When the initial uptake of Mo(CO)6 after the inhibitor trimethoxy(phenyl)silane (100 Pa; a full layer wherever it stays) on bare Mo(110) versus amorphous Si3N4 with 4.3 NH2 and 4.3 NH per nm² (precursor at 10 Pa) is calculated with transition-state theory on rev-vdW-DF2//r2SCAN+rVV10 (no better than guessing on published processes) (remark: this method missed its lab check on sticking probabilities; first steps on ideal surfaces, not a film's selectivity; one patch of a glass that a learned potential made; the slab has a lower form; this approach missed its lab check on selectivity; uptake on Mo(110) is rough), the log10(R_Mo(110)/R_Si$_3$N$_4$) for uptake at 150 °C is 13.2, the log10(R_Mo(110)/R_Si$_3$N$_4$) for uptake at 250 °C is 11.5 and the log10(R_Mo(110)/R_Si$_3$N$_4$) for uptake at 350 °C is 10.3.